With r²SCAN+rVV10, we obtain for C<sub>15</sub>H<sub>14</sub>F<sub>2</sub>N<sub>2</sub>Si (P-1, No. 2) a mean Bader basin volume (N) of 12.5 Å³, a mean Bader basin volume (H) of 6.3 Å³, a mean Bader basin volume (Si) of 3.6 Å³, a mean Bader basin volume (C) of 11.3 Å³ and a mean Bader basin volume (F) of 16.2 Å³.
Calculations on Sc<sub>2</sub>Rh<sub>4</sub>Ir<sub>2</sub>B (I4/mmm, No. 139) with r²SCAN yield an electrons per atom (filled shells, B 2p) of 2.5 and a band centre from the Fermi level (filled shells, B 2p) of -4.94 eV.